Compound  Space group  System  Method  Density of states within about 0.4 eV of the Fermi level [states/eV per atom]
rhombohedral niobium gallium carbide  R-3m, No. 166  neutral niobium vacancy (V<sub>Nb</sub>), supercell size: 28 atoms  DFT (PBEsol)  0.414
monoclinic Bi<sub>3</sub>AsSe<sub>2</sub>  C2/c, No. 15  -  r2SCAN meta-GGA  0.504
tetragonal Sc<sub>2</sub>Rh<sub>4</sub>Pt<sub>2</sub>B  I4/mmm, No. 139  neutral platinum-on-rhodium antisite defect (Pt<sub>Rh</sub>), supercell size: 36 atoms  HSE06 hybrid DFT  0.513
trigonal Y<sub>3</sub>Rh<sub>2</sub>AuZn<sub>3</sub>  P31m, No. 157  -  DFT (PBEsol)  0.570